Computed values

With SevenNet-0 (machine-learned potential), we obtain for half-Heusler CoTiSb (F4̄3m, no. 216) an incompressibility of 112 GPa.

Calculations on PbGe₅C₂ (P3m1, no. 156) with optB88-vdW yield a D(E) averaged from about 0.2 eV below to about 0.2 eV above EF of 0.382 states/eV per atom.

With DFT (LDA), we obtain for B6N5As (R32) a hole effective mass mh* harmonically averaged over directions of 0.442 m_0.

With optB86b-vdW, we obtain for NiAuMg2 (P4/mmm) (+0.5% biaxial strain in the (110) plane) a D(E) averaged from about 0.2 eV below to about 0.2 eV above EF of 0.459 states/eV per atom and a mean Fermi velocity ⟨vF⟩ of 6.772 10⁵ m/s.

Calculations on Pt₂TaSe₆ (C2/m, no. 12) with optB88-vdW yield an E_f of -0.5 eV/atom.

With DFT (LDA), we obtain for Na₂HCl (R3̄m, no. 166) a hole effective mass mh* harmonically averaged over directions of 1.966 m_0, a G_Hill of 15.32 GPa, an E_VRH of 38.69 GPa, an elastic stiffness coefficient c11 of 45.09 GPa and an elastic stiffness coefficient c12 of 19.84 GPa.

With LAK, we obtain for PdCoRuSi₆ (I4mm, no. 107) a calculated band gap of 0.0 eV.

Calculations on HfNF (F4̄3m, no. 216) (-3.6% uniaxial strain along [111], other dimensions held) with DFT (LDA) yield an E_strained − E_unstrained of 16.39 meV per atom and a tension-positive uniaxial stress of -13.34 GPa.